{"compound": "tetragonal C2Y", "space_group": "#139", "system": "point defect Sc_Y, 1 of 8 replaced", "method": "MACE-MPA-0 (machine-learned potential)", "ΔE_sub [eV]": 0.4}
{"compound": "CoCu4Ni", "space_group": "#166", "system": "point defect Pt_Ni, 1 of 4 replaced", "method": "SevenNet-0 (machine-learned potential)", "remark": "doubtful: it relaxed to a cell whose proportions differ from the given one's by over 8%", "ΔE_sub [eV]": -0.5}
{"compound": "C5Ta4Zr", "space_group": "#12", "system": "point defect Mo_Ta (site 2 of 2), 1 of 12 replaced", "method": "r²SCAN+SOC", "remark": "doubtful: it includes the strain energy of another functional's geometry", "ΔE_sub [eV]": 1.6}
{"compound": "4H-Ge", "space_group": "#194", "system": "point defect Sb_Ge (site 2 of 2), 1 of 32 replaced", "method": "MACE-MPA-0 (machine-learned potential)", "ΔE_sub [eV]": 0.5}